{"formula": "Tl2CdF4", "sg": "I4/mmm, no. 139", "xc": "r2SCAN+SOC", "magnitude of the valence-band spin splitting [meV]": 0.00, "valence-band spin-splitting constant [eV Å]": 0.00, "conduction-band spin splitting Δc [meV]": 0.00, "spin-splitting coefficient αCB [eV Å]": 0.00}
{"formula": "KNaAg2I4", "sg": "I222, no. 23", "xc": "r2SCAN+SOC", "magnitude of the valence-band spin splitting [meV]": 0.00, "valence-band spin-splitting constant [eV Å]": 0.08, "conduction-band spin splitting Δc [meV]": 0.00, "spin-splitting coefficient αCB [eV Å]": 0.09}
{"formula": "neighborite (sodium magnesium fluoride)", "xc": "r2SCAN+SOC", "magnitude of the valence-band spin splitting [meV]": 0.00, "valence-band spin-splitting constant [eV Å]": 0.00, "conduction-band spin splitting Δc [meV]": 0.00, "spin-splitting coefficient αCB [eV Å]": 0.00}
{"formula": "NiAs-type BaO", "sg": "P63/mmc", "xc": "r2SCAN+SOC", "magnitude of the valence-band spin splitting [meV]": 0.00, "valence-band spin-splitting constant [eV Å]": 0.00, "conduction-band spin splitting Δc [meV]": 0.00, "spin-splitting coefficient αCB [eV Å]": 0.00}
{"formula": "CaSn2O4", "sg": "Imma, no. 74", "xc": "r2SCAN+SOC", "magnitude of the valence-band spin splitting [meV]": 0.00, "valence-band spin-splitting constant [eV Å]": 0.00, "conduction-band spin splitting Δc [meV]": 0.00, "spin-splitting coefficient αCB [eV Å]": 0.00}
{"formula": "Cs2PaSI5", "sg": "I4mm, no. 107", "xc": "r2SCAN+SOC", "magnitude of the valence-band spin splitting [meV]": 20, "valence-band spin-splitting constant [eV Å]": 0.08, "conduction-band spin splitting Δc [meV]": 9, "spin-splitting coefficient αCB [eV Å]": 0.06}
{"formula": "TlSrRhF6", "sg": "Imma, no. 74", "xc": "r2SCAN+SOC", "magnitude of the valence-band spin splitting [meV]": 0.00, "valence-band spin-splitting constant [eV Å]": 0.00, "conduction-band spin splitting Δc [meV]": 0.00, "spin-splitting coefficient αCB [eV Å]": 0.00}
{"formula": "Sr2GeS8O28", "sg": "P21/c, no. 14", "xc": "r2SCAN+SOC", "magnitude of the valence-band spin splitting [meV]": 0.00, "valence-band spin-splitting constant [eV Å]": 0.00, "conduction-band spin splitting Δc [meV]": 0.00, "spin-splitting coefficient αCB [eV Å]": 0.00}
{"formula": "CaC2-III", "sg": "C2/m", "xc": "r2SCAN+SOC", "magnitude of the valence-band spin splitting [meV]": 0.00, "valence-band spin-splitting constant [eV Å]": 0.00, "conduction-band spin splitting Δc [meV]": 0.00, "spin-splitting coefficient αCB [eV Å]": 0.00}
{"formula": "CaAlB3O7", "sg": "Cmme, no. 67", "xc": "r2SCAN+SOC", "magnitude of the valence-band spin splitting [meV]": 0.00, "valence-band spin-splitting constant [eV Å]": 0.00, "conduction-band spin splitting Δc [meV]": 0.00, "spin-splitting coefficient αCB [eV Å]": 0.00}
{"formula": "Al2SnO4F2", "sg": "Pnma, no. 62", "xc": "r2SCAN+SOC", "magnitude of the valence-band spin splitting [meV]": 0.00, "valence-band spin-splitting constant [eV Å]": 0.00, "conduction-band spin splitting Δc [meV]": 0.00, "spin-splitting coefficient αCB [eV Å]": 0.00}
{"formula": "RbWAsO6", "sg": "P312, no. 149", "xc": "r2SCAN+SOC", "magnitude of the valence-band spin splitting [meV]": 61, "conduction-band spin splitting Δc [meV]": 0.00, "spin-splitting coefficient αCB [eV Å]": 0.06}